First-principles data

InTaS2Se2 in Pm (+1% biaxial strain in the (100) plane) was studied in PBE+D3(BJ), where its lowest ω_opt(Γ) (< 0 if imaginary) equals -80.02 1/cm.
Within MACE-MPA-0+D3(BJ) (machine-learned potential), the cadmium mercury zinc telluride CdHg2ZnTe4 in Pmm2 is found to have a lowest ω_opt(Γ) (< 0 if imaginary) of 22.05 1/cm.